compound; space group; functional; K0 [GPa]; experimental value
tetragonal ordered GaAs0.8Sb0.2; I-4m2; SevenNet-0 (machine-learned potential); 52; -
PdNi7; P4/mmm; PET-OMat-S (machine-learned potential); 197; -
tetragonal Ga1 Rh2 V1; I4/mmm; DFT (PBEsol); 238; -
tetragonal Ba1 P2 Rh1 Ru1; I-4m2; DFT (PBEsol); 101; -
monoclinic ordered In0.1Ga0.5Al0.4P0.6Sb0.4; Cm; PET-OMat-S (machine-learned potential); 59; -
rhombohedral Ag6 Mg8 Sn1; R-3; MACE-MPA-0 (machine-learned potential); 48; -
Hg3ZnTe4; I-42m; DFT (PBEsol); 44; -
Ta4Mo3Ir; Pmmm; PET-OMat-S (machine-learned potential); 235; -
orthorhombic Fe1 Zn2; Cmcm; SevenNet-l3i5 (machine-learned potential); 100; -
CaO (calcia); -; HSE06 hybrid DFT; 115; bulk modulus = 111 GPa (300 K)
tetragonal Mg1 Ni2 P2; I4/mmm; DFT (PBEsol); 147; -
tetragonal Bi1 Te3 Y4; I4/mmm; MACE-MPA-0 (machine-learned potential); 56; -
rhombohedral Hf1 S6 Sn1 Zr1; R3; rVV10; 36; -
triclinic Ag2 Be1 S3 Sn1 Te1; P1; PET-OMat-S (machine-learned potential); 51; -
monoclinic ordered Al0.25In0.75As0.25Sb0.75; Cm; DFT (PBEsol); 48; -
Ti4Fe2As3; Amm2; PET-OMat-S (machine-learned potential); 142; -
hexagonal Ba1 La1 Zn4; P6/mmm; DFT (PBEsol); 41; -
cubic O3 Sr4; P-43m; DFT (PBEsol); 44; -
Sc3Au2CuZn3; P-62m; DFT (PBEsol); 108; -
tetragonal Au1 Ti1 Zr2; P4/mmm; EAM (force field); 117; -
MgLaSn; P4/nmm; MACE-MPA-0 (machine-learned potential); 51; -
Ge5SeS5; P1; PET-OMat-S (machine-learned potential); 31; -
tetragonal Fe1 Sn4; P4/mcc; DFT (PBEsol); 68; -
monoclinic As4 Mo1 Ta1; P2/m; DFT (PBEsol); 150; -
Co2PdAl3; P4/mmm; DFT (PBEsol); 185; -
monoclinic ordered Pd4Te0.5Se0.5; C2; PET-OMAD-S (machine-learned potential); 158; -
tetragonal Co8 Ta1; I4/mmm; DFT (PBEsol); 242; -
monoclinic Au1 Br2 Cl1 Rb4; P2/m; DFT (PBEsol); 14; -
tetragonal Co5 Fe7 Ni2; P4/mmm; DFT (PBEsol); 214; -
tetragonal Ca5 Mg1; P4/mmm; DFT (PBEsol); 20; -
tetragonal ordered Rb0.5Na0.5MgBi; P4mm; PET-MAD-S 1.6 (machine-learned potential); 16; -
YPt2Ga; P63/mmc; DFT (PBEsol); 146; -